First-principles data

| crystal | space group | case | method | enthalpy of formation [eV per atom] | experiment |
|---|---|---|---|---|---|
| MoGe2 | P6222 | - | GGA-PBEsol | -0.20 | - |
| tetragonal LaSbTe | P4/nmm | - | r2SCAN+rVV10 | -1.49 | - |
| YOsB2 | Pnma | - | r2SCAN meta-GGA | -0.62 | - |
| tetragonal BaNi2As2 | I4/mmm | - | r2SCAN meta-GGA | -0.75 | - |
| cubic GdCu4In | F-43m | - | r2SCAN meta-GGA | -0.28 | - |
| monoclinic Hf2CoSi2 | C2/m | - | r2SCAN meta-GGA | -0.84 | - |
| cubic HfTi2Mn | F-43m | - | r2SCAN meta-GGA | -0.01 | - |
| Fe3Pd13 | P4/mmm | - | r2SCAN meta-GGA | -0.13 | - |
| tetragonal LaPt2Si2 | P4/nmm | - | r2SCAN+rVV10 | -1.19 | - |
| monoclinic YVW2O8 | P2/c | - | r2SCAN+U | -2.60 | - |
| trigonal BaCrReO6 | P312 | - | r2SCAN meta-GGA | -2.35 | - |
| alpha-lead monoxide | - | - | r2SCAN+rVV10 | -1.26 | formation enthalpy -217.3 kJ/mol (litharge, 298 K) |
| orthorhombic PrRhGe | Pnma | - | r2SCAN meta-GGA | -0.92 | - |
| Zr3AlC2 MAX phase | - | - | GGA-PBEsol | -0.80 | - |
| orthorhombic LiHf4N5 | Immm | - | r2SCAN meta-GGA | -1.83 | - |
| Sr2LaBiO6 | P21/c | - | r2SCAN meta-GGA | -2.60 | - |
| cubic In4SnS4 | Pa-3 | - | HSE06 hybrid DFT | -0.59 | - |
| rhombohedral La2TeI2 | R-3m | - | r2SCAN+D4 | -1.75 | - |
| Bi15ScV16O64 | I-4m2 | - | r2SCAN meta-GGA | -2.17 | - |
| trigonal ThAl4C4 | P-3m1 | - | r2SCAN meta-GGA | -0.21 | - |
| triclinic LiMn(CO3)2 | P-1 | - | r2SCAN+U | -1.82 | - |
| monoclinic Sr2SiS4 | P2_1/m | - | r2SCAN meta-GGA | -1.82 | - |
| orthorhombic NbMo2B4 | Immm | - | r2SCAN meta-GGA | -0.62 | - |
| VSe | Fm-3m | no spin | r2SCAN meta-GGA | -0.17 | - |
| Ir2Pd3 | R-3m | - | r2SCAN meta-GGA | 0.03 | - |
| monoclinic Ca2Zr3O8 | C2/m | - | r2SCAN meta-GGA | -3.58 | - |
| orthorhombic LaMg5Ga2 | Amm2 | - | r2SCAN+rVV10 | -0.19 | - |
| hexagonal PrNi5Sn | P6_3/mmc | - | r2SCAN meta-GGA | -0.28 | - |
| monoclinic ordered MgSnSb1.875As0.125 | C2 | - | HSE06 hybrid DFT | -0.22 | - |
| trigonal C5N6 | P3_221 | - | r2SCAN meta-GGA | 0.55 | - |
| orthorhombic Sc30Ge40N | Amm2 | no spin | r2SCAN meta-GGA | -0.73 | - |
| orthorhombic Hg3Te2S | Imm2 | - | r2SCAN+rVV10 | -0.16 | - |